crystal & symmetry & system & theory & mean electron mass [m_e] \\
\hline
H₅As₃O₁₀ & P-1 & 2D form, number of layers: 2 & rev-vdW-DF2 & 0.62 \\